DFT results

| Formula | Symmetry | Case | expt. | Theory | Remark | Result |
|---|---|---|---|---|---|---|
| FeAuZn | P4/nmm | - | - | SevenNet-l3i5 (machine-learned potential) | doubtful: it relaxed to a cell whose proportions differ from the given one's by over 8% | bulk modulus 123 GPa |
| In3Al3SeSTe4 | Cm | - | - | r2SCAN+D3(BJ) | - | formation energy -0.52 eV/atom |
| HfZn₈ (110) surface | I4/mmm | 11.7 Å slab | - | optB86b-vdW | - | density of states within about 0.2 eV of the Fermi level 0.402 states/eV per atom |
| Mg3Au2Zn2 | Cmmm | neutral H interstitial, 28-atom cell | - | PBEsol | doubtful | density of states within about 0.4 eV of the Fermi level 0.255 states/eV per atom |
| CaMg₂Cu₄ | I4/mmm | - | - | AM05 | - | density of states within about 0.4 eV of the Fermi level 0.386 states/eV per atom |
| MnRh₂Ga | P4/mmm | - | - | r2SCAN | - | density of states within about 0.4 eV of the Fermi level 0.473 states/eV per atom; spin polarisation near the Fermi level 43.78 %; largest spin moment on one atom 3.937 μB |
| Sr₄Ga₃Ge | Pmm2 | substitutional lanthanum on the strontium site (next to 5 Ga and 2 Ge), site fraction 1/16 | - | r2SCAN+SOC | - | density of states within about 0.4 eV of the Fermi level 0.626 states/eV per atom |
| Au₅Ag₂ (100) surface | C2/c | 12.8 Å slab | - | HSE06 | - | density of states within about 0.2 eV of the Fermi level 0.218 states/eV per atom |
| Hf₂VN₃ | P-3m1 | substitutional tantalum on the vanadium site, site fraction 1/4 | - | r2SCAN+SOC | doubtful | density of states within about 0.4 eV of the Fermi level 0.438 states/eV per atom |
| LaRhAsF (101) surface | P4/nmm | 3.6 Å slab | - | HSE12s | doubtful: it includes the strain energy of another functional's geometry | surface energy 0.86 J/m2 |
| SrPdNiZn | R3m | (11-20) surface, 6.4 Å film | - | PBEsol | - | work function 3.69 eV |
| Ba₂LaTaO₆ | R-3 | neutral antisite lanthanum on the barium sublattice, pure-element reservoirs, 30-atom supercell | - | SCAN | doubtful: it includes the strain energy of another functional's geometry | formation energy 0.86 eV |
| AgP₂VS₆ | P2/c | 2D sheet, 2L | - | rVV10 | not the ground state | density of states within about 0.2 eV of the Fermi level 0.226 states/eV per atom; spin polarisation near the Fermi level 90.96 %; largest spin moment on one atom 1.713 μB |
| Au₂Cu₂Sn₃Bi | P3m1 | - | - | PBEsol | - | lowest optical phonon at the zone centre (negative if imaginary) 43.94 cm⁻¹ |
| ScNi₂Zn | P4/mmm | neutral nickel monovacancy, 32-atom supercell | - | HSE06 | - | density of states within about 0.4 eV of the Fermi level 0.276 states/eV per atom |
| NbTe₄ | C2/c | substitutional copper on the niobium site, site fraction 1/6 | - | PET-OMat-S (machine-learned potential) | - | substitution energy 2.41 eV |
| ScPtAu | I4mm | neutral gold monovacancy, pure-element reservoirs, 27-atom supercell | - | PET-OMat-S (machine-learned potential) | - | formation energy 1.35 eV |
| EuRu₂As₂ | - | (101) surface slab, thickness of about 8 Å, with substitution of the outermost As by Sb | - | HSE06 | - | density of states within about 0.2 eV of the Fermi level 0.413 states/eV per atom; spin polarisation near the Fermi level 37.24 %; largest spin moment on one atom 6.984 μB |
| MgScZrIr (110) surface | F-43m | 14.1 Å slab | - | HSE06 | - | theoretical band gap 0.00 eV |
| GeSiO₄ (001) surface | P-42₁m | 5.6 Å slab | - | HSE06@PBE | - | electron affinity 4.48 eV |
| Zr₃NbN₄ (11-20) surface | R-3m | 6.4 Å slab | - | optB88-vdW | - | density of states within about 0.2 eV of the Fermi level 0.527 states/eV per atom |
| Cu2AlBS4 | I-4 | (100) surface, 10.1 Å film | - | MS1 | - | electron affinity 4.50 eV |
| TaW₂Mo (110) surface | Fm-3m | 6.7 Å slab | - | HSE06 | - | density of states within about 0.2 eV of the Fermi level 0.770 states/eV per atom |
| Th2S3-type Ti₂O₃ | - | substitutional hafnium on the titanium site (site 2 of 2), 4.17% Hf-doped | undoped Ti2O3 (R-3c): band gap = 0.1 eV | evGW0@r2SCAN | doubtful | theoretical widest gap near the Fermi level 0.843 eV; theoretical gap between filled and empty levels 0.843 eV |
| CaTlBr₃ | - | substitutional indium on the calcium site in a sheet, site fraction 1/6 | - | r2SCAN+D4 | - | ionization energy 4.78 eV |
| InAl₃As₂P₂ | Pmm2 | - | - | PET-OMat-S (machine-learned potential) | - | transverse speed of sound in a polycrystal 3.273 km/s; elastic Debye temperature 378.7 K |
| Ag₈Cu (001) surface | P-1 | 12.2 Å slab | - | HSE06 | - | work function 4.04 eV |
| 2H-NbTe₂ | P6₃/mmc | neutral interstitial tellurium, tellurium-rich, 24 atoms/cell | - | PET-OMat-S (machine-learned potential) | doubtful: it includes the strain energy of another functional's geometry | formation energy 2.16 eV |
| Ba2CdTeO6 | Fm-3m | (110) surface, 8.8 Å film | - | r2SCAN | - | electron affinity 4.49 eV |
| Mg3Sc4Hf | P4/mmm | (110) surface, 11.4 Å film | - | r2SCAN | - | density of states within about 0.2 eV of the Fermi level 1.216 states/eV per atom |
| CuMnFe₄O₈ | F-43m | neutral antisite copper on the iron sublattice, 28-atom supercell | - | r2SCAN | doubtful | mean outward shift of the defect site's first shell of neighbours 0.012 Å; largest shift of a host atom 0.047 Å |
| monoclinic ZnAs₂ | - | - | formation enthalpy = -41.8 kJ/mol (single crystal, 298.15 K) | PET-MAD-S 1.6+D3(BJ) (machine-learned potential) | - | formation energy -0.21 eV/atom |